DFT-PBEsol gives calcium ferrate(IV) [Pnma, #62] a magnetization M of 0.63 μ_B/atom.
optB86b-vdW gives a (110) thin film of V$_{2}$MoMn intermetallic (around 8 angstroms thick, outermost manganese swapped out for iron) a magnetization M of 0.08 μ_B/atom.
r²SCAN+rVV10 predicts that CrISe [P2$_{1}$/m, #11] has a magnetization M of 1.00 μ_B/atom.
DFT-PBEsol gives lead ruthenium bismuth oxide (Pb$_{2}$RuBiO$_{6}$) [P2$_{1}$/c, #14] (remark: not the ground state) a magnetization M of 0.27 μ_B/atom.